First-principles data

| Formula | Space group | System | experimental value | Theory | Remark | low-frequency dielectric constant |
|---|---|---|---|---|---|---|
| wurtzite gallium monophosphide | P6₃mc | -0.75% biaxial strain in the (10-10) plane | unstrained GaP (zincblende, F-43m): static permittivity 11.1 (300 K) | PBEsol | doubtful | 12 |
| LiRhSe2 | P-3m1 | - | - | PBEsol | doubtful | 26 |
| H₄Rb₄S₃Te | Cm | - | - | PBEsol | - | 9 |
| I₄InK₂Na | P2/m | +0.75% uniaxial strain along [010] | - | r2SCAN | - | 9 |
| Cl₆CsNa₂Rh | R-3 | at 8 GPa | - | PBEsol | - | 6 |
| SrSF | C2/m | - | - | PBEsol | - | 10 |
| chalcopyrite CuBSe2 | I-42d | +1.5% biaxial strain in the (001) plane, other dimensions held | - | r2SCAN | - | 10 |
| In2TaNbO8 | P2 | +1.5% biaxial strain in the (010) plane | - | PBEsol | - | 21 |